First-principles data

revPBE predicts that BaSrTiPbO6 (Cm) has a mixing energy relative to BaSrPb2O6 and BaSrTi2O6 in the Imm2 structure of 31.71 meV/atom.